Simulation summary

formula; symmetry; case; functional; result
Ba3Ta2TiO9; P-3m1; -; r²SCAN+SOC; electronic DOS in a window of about ±0.4 eV centered on the Fermi energy 0.252 states/eV per atom
tetragonal MgMnPd6; I4mm; (100) facet, 9.7 Å thin film; HSE; E_vac − EF 4.62 eV
tetragonal Pd2NiAu; P4/mmm; Zn_{Au}, 1 of 8 replaced; MACE-MPA-0 (machine-learned potential); substitution energy E_sub -0.93 eV
tetragonal Ca5InGa2; I4/mcm; -; GGA-PBEsol; heat of formation -0.42 eV atom⁻¹
tetragonal Ba2SrMg; P4mm; (110) facet, 6.0 Å thin film; LDA; E_vac − EF 1.14 eV
monoclinic Hf2Zr2GaSi; C2; -; HSE; "longitudinal wave speed cL in a polycrystal 5.273 km s⁻¹; shear sound speed (polycrystalline) 3.177 km s⁻¹; ΘD (elastic) 388.0 K"
orthorhombic Sr3PdP4; Immm; -; GGA-PBEsol; K0 63 GPa
rhombohedral RhPt3Pd3; R-3; (10-11) facet, 11.4 Å thin film; HSE; E_vac − EF 5.39 eV
monoclinic Ni2Zr3Ge4; C2/m; neutral V_{Ge} (3-fold site), supercell of 27 atoms; GGA-PBEsol; electronic DOS in a window of about ±0.4 eV centered on the Fermi energy 0.541 states/eV per atom
TiAlN; I-4m2; Cr substituting for Ti, 1 in 10; GGA-PBEsol; "electronic DOS in a window of about ±0.4 eV centered on the Fermi energy 0.516 states/eV per atom; degree of spin polarisation around EF -0.79 %; total spin magnetic moment of the cell 0.207 μ_B; maximum local spin moment 0.418 μ_B"
monoclinic BaN6; P2_1/m; (010) facet, 6.5 Å thin film; HSE; computed band gap Eg 4.92 eV
orthorhombic NbVO5; Pnma; Ir_{Nb}, 1 of 4 replaced; r²SCAN; "total spin magnetic moment of the cell 2 μ_B; maximum local spin moment 0.843 μ_B"